Calculated properties

[HSE] orthorhombic Li2Tl2SnTe4 in #42: computed Eg (direct) = 1.19 eV
[HSE] monoclinic Th(AsO4)Cl in #15: computed Eg (direct) = 6.56 eV
[HSE] AgAlTe2 in P41212: computed Eg (direct) = 2.12 eV; vs experiment: AgAlTe2 (chalcopyrite, I-42d): band gap 2.35 eV
[HSE] trigonal BiTeBr in #156: computed Eg (direct) = 1.75 eV; vs experiment: smallest direct gap 0.5 eV (295 K, absorption edge)
[HSE] tetragonal Cu3VS4 in #121: computed Eg (direct) = 1.10 eV
[HSE] orthorhombic NaO2 in #58: computed Eg (direct) = 2.62 eV
[HSE] monoclinic Cu3Au2O6 in #5: computed Eg (direct) = 1.23 eV
[HSE] tetragonal ThSn2O4 in #139: computed Eg (direct) = 2.27 eV
[r²SCAN] tetragonal K2BaO2 in #122: computed Eg (direct) = 1.91 eV
[HSE] monoclinic TlHgOF in #11: computed Eg (direct) = 1.60 eV
[GGA-PBE] cubic NaBa4Sb3O12 in #229: computed Eg (direct) = 1.70 eV
[r²SCAN] CaReO3 in Pnma: computed Eg (direct) = 1.44 eV
[HSE] orthorhombic Mg2PoTe in #55: computed Eg (direct) = 2.49 eV
[HSE] orthorhombic LiCo(CN2)2 in #58: computed Eg (direct) = 3.10 eV
[HSE] monoclinic Cu2MgTiO4 in #12: computed Eg (direct) = 2.15 eV
[r²SCAN] monoclinic Ba2CeO4 in #14: computed Eg (direct) = 2.63 eV
[HSE] orthorhombic CsPbBr3: computed Eg (direct) = 4.06 eV
[HSE] tetragonal AuBrF in #122: computed Eg (direct) = 2.34 eV
[r²SCAN+U] monoclinic Sr2CoO3Cl in #13: computed Eg (direct) = 1.69 eV
[HSEsol] trigonal MgBeSiC2 in #156: computed Eg (direct) = 4.03 eV, crystallographic density Dx = 3.04 g/cm3, energy above the convex hull of competing phases = 77 meV per atom
[HSE] CeY2O5 in Cm: computed Eg (direct) = 3.38 eV
[r²SCAN+rVV10] rhombohedral Tl3SbS3 in #160: computed Eg (direct) = 0.80 eV
[PBE0] tetragonal BaWO4 in #125: computed Eg (direct) = 6.41 eV, crystallographic density Dx = 6.29 g/cm3, energy above the convex hull of competing phases = 45 meV per atom; vs experiment: BaWO4 (tetragonal, I41/a): density 6.35 g/cm³
[r²SCAN+D4] triclinic (C4H8S2)(Br2) in #2: computed Eg (direct) = 1.71 eV